r²SCAN run on MoS2: monolayer MoS2 with 1 Mo and 3 Si added, structure 6b93c5 finished: energy from the start = -1.62 eV
PBEsol run on Si: silicon with 1 Cu, 1 Si and 2 H added, in charge state +1, structure 9c94a3 finished: energy from the start = -1.42 eV
r²SCAN run on Ge: germanium with 2 C and 1 P added, and 4 Ge removed, in charge state +1, structure 8beb83 finished: energy from the start = -0.35 eV
PBEsol run on Cu: the Cu(100) surface with 1 Cu and 2 Si added, structure ddce6e finished: energy from the start = -0.77 eV
PBEsol run on Al2O3: α-Al2O3 with 1 C, 1 N and 1 H added, and 1 Al removed, in charge state −1, structure ff96a0 finished: energy from the start = -7.32 eV
r²SCAN run on AlN: AlN with 1 C, 1 Si and 2 H added, and 1 Al and 1 N removed, structure 51c46e finished: energy from the start = -0.02 eV
r²SCAN run on HfO2: monoclinic HfO2 with 4 O added, structure 8c8a4b finished: energy from the start = -0.81 eV
r²SCAN run on C: diamond with 1 S, 2 Si and 1 H added, and 3 C removed, in charge state −1, structure d32ae6 finished: energy from the start = -1.31 eV
PBEsol run on TiN: the TiN(001) surface with 2 O and 1 H added, and 1 N removed, structure 38d566 finished: energy from the start = -0.40 eV
PBEsol run on SiC: 4H-SiC with 2 Al and 1 C added, and 3 Si removed, in charge state −2, structure 9aaa5b finished: energy from the start = 0.01 eV
PBEsol run on SiO2: α-quartz with 1 B, 1 Na and 1 H added, and 1 O removed, in charge state +2, structure 9828ac finished: energy from the start = -3.19 eV
PBEsol run on InP: InP with 1 Si and 2 H added, and 2 In removed, structure ebbe8b finished: energy from the start = -1.47 eV